{"compound": "Sr2Mg3Al", "space_group": "R-3m", "method": "r2SCAN", "plasma frequency [eV]": 4.29, "rms Fermi velocity [×10⁵ m/s]": 5.56, "resistivity times mean free path [×10⁻¹⁶ Ω m²]": 15.8, "lowest plasma frequency [eV]": 4.02, "highest plasma frequency [eV]": 4.78, "resistivity times mean free path along best axis [×10⁻¹⁶ Ω m²]": 13.6}
{"compound": "LaPtAuSn2", "space_group": "P21/m", "method": "r2SCAN", "plasma frequency [eV]": 4.79, "rms Fermi velocity [×10⁵ m/s]": 7.56, "resistivity times mean free path [×10⁻¹⁶ Ω m²]": 16.9, "lowest plasma frequency [eV]": 3.81, "highest plasma frequency [eV]": 5.27, "resistivity times mean free path along best axis [×10⁻¹⁶ Ω m²]": 14.0}
{"compound": "MgMnCu4Ga2", "space_group": "P4/mmm", "method": "r2SCAN", "plasma frequency [eV]": 6.38, "rms Fermi velocity [×10⁵ m/s]": 9.29, "resistivity times mean free path [×10⁻¹⁶ Ω m²]": 12.1, "lowest plasma frequency [eV]": 5.80, "highest plasma frequency [eV]": 6.65, "resistivity times mean free path along best axis [×10⁻¹⁶ Ω m²]": 11.3}
{"compound": "Ta2CN", "space_group": "P4/mmm", "method": "r2SCAN", "plasma frequency [eV]": 9.39, "rms Fermi velocity [×10⁵ m/s]": 10.1, "resistivity times mean free path [×10⁻¹⁶ Ω m²]": 5.73, "lowest plasma frequency [eV]": 9.22, "highest plasma frequency [eV]": 9.47, "resistivity times mean free path along best axis [×10⁻¹⁶ Ω m²]": 5.73}
{"compound": "Mn3Al", "space_group": "I4/mmm", "method": "r2SCAN", "plasma frequency [eV]": 3.18, "rms Fermi velocity [×10⁵ m/s]": 3.10, "resistivity times mean free path [×10⁻¹⁶ Ω m²]": 16.3, "lowest plasma frequency [eV]": 2.94, "highest plasma frequency [eV]": 3.62, "resistivity times mean free path along best axis [×10⁻¹⁶ Ω m²]": 15.8}
{"compound": "CaHf3Zr2N6", "space_group": "C2/m", "method": "r2SCAN", "plasma frequency [eV]": 3.97, "rms Fermi velocity [×10⁵ m/s]": 6.24, "resistivity times mean free path [×10⁻¹⁶ Ω m²]": 20.6, "lowest plasma frequency [eV]": 3.20, "highest plasma frequency [eV]": 4.72, "resistivity times mean free path along best axis [×10⁻¹⁶ Ω m²]": 15.3}
{"compound": "MgGa4", "space_group": "I4/mmm", "method": "r2SCAN", "plasma frequency [eV]": 7.04, "rms Fermi velocity [×10⁵ m/s]": 10.9, "resistivity times mean free path [×10⁻¹⁶ Ω m²]": 11.3, "lowest plasma frequency [eV]": 5.00, "highest plasma frequency [eV]": 7.86, "resistivity times mean free path along best axis [×10⁻¹⁶ Ω m²]": 9.25}
{"compound": "rutile-type TaO2", "method": "r2SCAN", "plasma frequency [eV]": 5.03, "rms Fermi velocity [×10⁵ m/s]": 5.50, "resistivity times mean free path [×10⁻¹⁶ Ω m²]": 12.2, "lowest plasma frequency [eV]": 2.98, "highest plasma frequency [eV]": 7.62, "resistivity times mean free path along best axis [×10⁻¹⁶ Ω m²]": 6.34}